Simulation summary

formula & symmetry & system & theory & remark & result \\
\hline
gas-phase dissociative electron attachment e⁻ + Si(NH2)(NMe2) → Si(NMe2) + NH2⁻ & - & - & ωB97M-V//ωB97X-D3(BJ) & not checked against measurements & thermochemical threshold E$_{th}$(0 K) 3.61 eV \\
stack of α-In2Se3-type Ga2Se3 (fourfold side up), α-In2Se3-type Ga2Se3 (fourfold side down) and α-In2Se3-type Ga2Se3 (fourfold side down) (bottom to top) in AcBbA BcCaB CaAbC stacking & - & site order: bottom to top, uppercase = anion & rev-vdW-DF2 & not checked against measurements; rough, as the gap is nearly or fully closed; a negative gap means that bands overlap & theoretical electronic band gap -0.04 eV \\
methyl-functionalized amorphous SiO$_{2}$ (model of SiOCH) with 2.8 Si-CH$_{3}$/nm² and 1.4 OH/nm² & - & bis(cyclopentadienyl)ruthenium adsorbed on a full inhibitor layer of bis(dimethylamino)dimethylsilane (bound by SiMe2(NMe2)2 + H* → SiC4H12N* + C2H7N; 0.7 per nm²), 1.45 nm² periodic slab, gas held at 10 Pa & transition-state theory on ωB97M-V//r2SCAN+rVV10 & not checked against measurements; one patch of a glass that a learned potential made; the slab may have a lower form; with estimated vibrations & log10 of the equilibrium fractional coverage of the molecular (non-dissociated) precursor state at 250 °C, ignoring its reactions -6.5 \\
Rh_Ru substitutional defect in amorphous Ru$_{50}$Ti$_{50}$ & - & average over sites & RPBE on r2SCAN geometries & not checked against measurements; a learned potential made the glass; sites were chosen for an easy hop of the host's atom & binding energy to a neighboring Ru vacancy (positive = attractive) 0.06 eV; vacancy exchange barrier with a neighboring Ru vacancy 0.50 eV \\
zinc blende AlN with Mg on 8.33% of the cation sites and Ti on 8.33% of the cation sites & - & stress-free, one quasi-random Al40Mg4Ti4N48 cell & DFT (r2SCAN) & not checked against measurements & lattice parameter a 4.415 Å \\
amorphous multicomponent oxide with In, Ga and Zn cations in a mole ratio of 1:3:2 & - & O atom (bonded to 2 Ga and 1 Zn; 2.80 Å from the defect) at an O vacancy holding one H (charge +1; as H on metal; the missing O was bonded to 1 In and 3 Ga; nearest metals Ga at 1.6 Å, Ga at 2.3 Å, In at 2.4 Å, Ga at 2.5 Å and Ga at 3.1 Å) & LAK on r2SCAN geometries & such values missed their lab check; a learned potential made the glass & ¹⁷O quadrupole coupling C_Q (eQV_zz/h) 4.32 MHz \\
NH$_{2}$ on Cp-precovered Ru(0001) (1.9 Cp/nm²) & - & slab area 1.59 × 10⁻¹⁴ cm² per cell & r2SCAN+rVV10//rev-vdW-DF2 & the same calculation in rev-vdW-DF2 missed its lab check on clean surfaces; the clean surface's cell may differ in width & ΔE$_{ads}$ relative to the clean surface (positive = weaker adsorption) 0.10 eV \\
amorphous InGaZnO$_{4}$ (a-InGaZnO$_{4}$) & - & O atom (neighbours Ga at 1.84 Å (which has 5 O), Ga at 1.85 Å (4 O), Zn at 1.91 Å (4 O)), defect-free, melt-quenched sample 7, broadened by 1 eV, energy scale aligned to the experimental peak of ZnO & r2SCAN with half a core hole & not checked against measurements; a learned potential made the glass & X-ray absorption cross-section σ at O K-edge peak 1 of 2 1.24 Mb; absolute height of the 2nd of 2 peaks in the oxygen K-edge absorption spectrum 1.67 Mb \\
dissociation of gas-phase CF$_{3}$CH$_{2}$OCF$_{2}$CHF$_{2}$⁺ into CHF$_{2}$CF$_{2}$OCHCF$_{3}$⁺ and H & - & parent molecule: 1,1,2,2-tetrafluoroethyl 2,2,2-trifluoroethyl ether & ωB97M-V//ωB97X-D3(BJ) & not checked against measurements & energy change on dissociation at 0 K 1.48 eV \\
Pca2₁ Hf$_{0.5}$Zr$_{0.5}$O$_{2}$ with 18.8% Sn on the cation sites & - & fully relaxed Hf$_{13}$Zr$_{13}$Sn$_{6}$O$_{64}$ supercell, one special quasi-random structure & hybrid DFT (HSE06) & not checked against measurements; uncertain, as one strain is very soft & bulk modulus (Voigt–Reuss–Hill average) 97 GPa; polycrystalline shear modulus in the Hill approximation 81 GPa \\
amorphous multicomponent oxide with In, Ga and Zn cations in a mole ratio of 2:1:3 & - & Zn atom (bonded to 4 O at 1.88 to 2.09 Å), defect-free, melt-quenched sample 2 & LAK on r2SCAN geometries & such values missed their lab check; a learned potential made the glass & C_Q(⁶⁷Zn) -25.0 MHz \\
Si substituting for Hf in a stack of monoclinic HfO$_{2}$(010) sandwiched between Mo(110) electrodes with 5.6 extra O atoms/nm² & - & 7-fold O-coordinated site in m-HfO$_{2}$, 3.1 Å from the electrode's outermost plane at interface 1, 9.4×10¹³ cm⁻² & hybrid DFT (HSE06) & one site in one model; includes another atom's leaving its site; a hybrid's energy for a metal is a doubtful reference; not checked against measurements & formation energy at the electrode Fermi level, referenced to Si and hcp Hf 3.52 eV \\
gas-phase ion-pair formation e⁻ + SiMe3Cl → SiMe3⁺ + Cl⁻ + e⁻ & - & - & B2GP-PLYP-D3(BJ)//ωB97X-D3(BJ) & not checked against measurements & thermochemical threshold E$_{th}$(0 K) 7.65 eV \\
the aqueous cleavage of the Si-N bond of Si(NH2)F2-N(SiH3)2 (a cluster model of silicon nitride) by HF2⁻ & - & 3 further explicit waters, etchant at 1 mol/L, associative path & LC-ωPBE-D3(BJ)/SMD//B3LYP-D4 & this method missed its lab check; the change with temperature is unreliable; probably overstates the barrier, as another protonated group would leave first; ωB97M-V's Si-N barriers are far below those from measured etch rates & log10 k (Eyring, per bond, k in s⁻¹, 80 °C, 1 M etchant) 3.2 \\
PH$_{2}$(ads) → PH(ads) + H(ads) on hexagonal MoSi$_{2}$(10$\bar{1}$1) (Si termination) & - & - & r2SCAN+rVV10//rev-vdW-DF2 & not checked against measurements; the surface itself rearranges & energy change of the surface reaction, each species adsorbed on its own 0.04 eV \\
one lithium atom on free-standing monolayer 1H-WS$_{2}$ with one tungsten vacancy & - & adsorption site, 80-atom periodic sheet & r2SCAN+rVV10 & - & highest occupied eigenvalue aligned to the electrostatic vacuum potential on the atom's side -5.23 eV; lowest unoccupied level relative to vacuum on the atom side -4.91 eV \\
gas-phase reaction TiCl4 + NH3 → TiCl3(NH2) + HCl & - & - & ωB97M(2)//PBE0-D3(BJ) & not checked against measurements & enthalpy of reaction at 298 K 63.1 kJ/mol \\
atomic F adsorbed on clean Co(0001) & - & coverage of 1.19 nm⁻² & rev-vdW-DF2 & - & shortest F(adsorbate)-Co(surface) bond length 2.06 Å \\
Sc–I pair (neutral atoms, isolated) & - & head-on impact, CM-frame energies, lowest electronic state obtained & scalar-relativistic ωB97M-V & not checked against measurements & closest-approach distance at 1000 eV 0.611 Å; closest-approach distance at 3000 eV 0.4224 Å \\
wurtzite GaN & P63mc & vacancy of Ga next to interstitial F, charge +1, spin 3/2, about C3v symmetry, nucleus: F with 1 N at 1.46 Å, part of the defect, 2.58 Å from the atom with the most spin & DD-PBE0 on HSE06 geometries & a state with opposed spins is lower; the ground state is unsure & isotropic ¹⁹F hyperfine coupling constant 164 MHz; axial component b of the fluorine-19 hyperfine interaction (A∥ = a$_{iso}$ + 2b) -11.9 MHz; local spin population from Voronoi analysis 0.070 electrons \\
wurtzite GaN with Mg on 12.5% of the cation sites and compensating vacancies on 4.17% of the N sites & - & stress-free, one quasi-random Ga42Mg6N46 cell, uniform polarization reversal through the layered hexagonal structure & HSE06 on r2SCAN+rVV10 geometries & not checked against measurements & switching barrier E$_{b}$ 364.1 meV per formula unit \\
amorphous indium gallium zinc oxide (In:Ga:Zn = 3:1:1 in atomic ratio) with interstitial oxygen & - & at a site where it rests at charge 0 as a peroxide ion, with O bonded to Zn at 2.00 Å, In at 2.19 Å, In at 2.21 Å, and O bonded to In at 2.33 Å, In at 2.42 Å, Zn at 2.50 Å, In at 2.55 Å, Fermi level at the conduction band minimum, against ½O2 & HSE06 (relaxed in HSE06) & a learned potential made the glass; not checked against measurements, and a related check on crystals missed; one site in one model & formation energy in charge state 0 1.02 eV; formation energy in charge state -1 0.42 eV; formation energy in charge state -2 -0.48 eV \\
amorphous multicomponent oxide with In, Ga and Zn cations in a mole ratio of 2:3:1 & - & H atom (neighbours Ga at 1.84 Å (which has 4 O), In at 2.03 Å (4 O); nearest O at 2.48 and 2.62 Å) at an O vacancy holding one H (charge 0; as H on metal; the missing O was bonded to 1 In and 2 Ga; nearest metals In at 1.8 Å, Ga at 1.9 Å, Ga at 2.4 Å, Zn at 2.8 Å and In at 3.0 Å) & LAK on r2SCAN geometries & not checked against measurements; a learned potential made the glass; this form is never the stable one in HSE06 & A$_{iso}$(¹H) 270 MHz; ¹H hyperfine interaction along the principal axis of weakest coupling 263 MHz; ¹H A-tensor principal value (middle by absolute value) 266 MHz; largest-magnitude principal value of the ¹H hyperfine tensor 282 MHz \\
the gas-phase dissociative ionization e⁻ + Ru(chd)(CO)2 → Ru(CO)2⁺ + chd + 2 e⁻ & - & chd: 1,3-cyclohexadiene & PBE0-D3(BJ)//ωB97X-D3(BJ) & not checked against measurements & thermochemical threshold E$_{th}$(0 K) 10.19 eV \\
hexagonal La$_{2}$O$_{3}$ & - & Co incorporated on the La sublattice (CoLa), ground-state configuration in each charge state & DFT (r2SCAN) & not checked against measurements & relaxation volume in charge state 0 -3.5 Å^3 \\
acac adsorbed on Al/Ni-terminated NiAl(110) precovered with 6.4 O per nm² & - & 0.94 nm² cell, acac: acetylacetonate & optB88-vdW//rev-vdW-DF2 & the same calculation in rev-vdW-DF2 missed its lab check on clean surfaces; the search may have missed a lower arrangement of the layer & formation energy relative to CH$_{4}$(g), H$_{2}$O(g) and H$_{2}$(g) 3.24 eV; ΔE$_{ads}$ relative to the clean surface (positive = weaker adsorption) -0.46 eV \\
Be-doped monoclinic ZrO$_{2}$ (P21/c) with Be on 3.12% of cation sites and charge-compensating vacancies on 1.56% of O sites & - & epitaxially strained to the (001) plane of the polar phase at 0% biaxial strain, in its own lowest-energy orientation, single Zr$_{31}$BeO$_{63}$ SQS & r2SCAN+rVV10 & - & crystallographic density 5.717 g/cm^3; effective polar phonon wavenumber 348 cm⁻¹ \\
gas-phase dissociative electron attachment e⁻ + HfCp(NH2)3 → Hf(NH2)3⁻ + Cp & - & - & r2SCAN-D4//ωB97X-D3(BJ) & not checked against measurements & thermochemical threshold E$_{th}$(0 K) 4.03 eV \\
aqueous equilibrium [BaCl(H2O)7]⁺ + H2O ⇌ [BaCl(OH)(H2O)7] + H⁺ & - & - & ωB97M-V/SMD//B3LYP-D4 with 12 explicit outer waters & this method missed its lab check; the method's mean absolute error on like measurements is 1.6 log units; a structure keeps a stray imaginary mode; a species often fell apart among outer waters & acidity constant pK_a at 25 °C 15.1; ΔG° of reaction at 25 °C 86.4 kJ/mol \\
the reaction cyclo[CH(SiH3)CHCHCHCH]* → (Cp)* + SiH3* on Si-terminated TaSi2(10-12) & - & - & RPBE//rev-vdW-DF2 & not checked against measurements; an adsorbed state has a lower form, perhaps behind a barrier & energy change of the surface reaction, each species adsorbed on its own -0.48 eV \\
a-Ga-Zn-O (cation ratio Ga:Zn = 1:2) & - & Zn atom (bonded to 4 O; 2.94 Å from the defect) at an O vacancy holding one H (charge -1; as H on metal; the missing O was bonded to 4 Zn; nearest metals Zn at 1.6 Å, Zn at 1.8 Å, Zn at 1.9 Å, Zn at 2.1 Å and Zn at 2.9 Å) & DFT (r2SCAN) & such values missed their lab check; a learned potential made the glass; it may ionize in a larger cell; metals trap two of the electrons, and in HSE06 such forms are almost never as stable as charge +1 & C_Q(⁶⁷Zn) 18.8 MHz; η$_{Q}$ 0.64 \\
gas-phase reaction CHCCHCO → CHCCH + CO & - & - & r2SCAN-D4//PBE0-D3(BJ) & not checked against measurements & enthalpy of reaction at 298 K 222.8 kJ/mol \\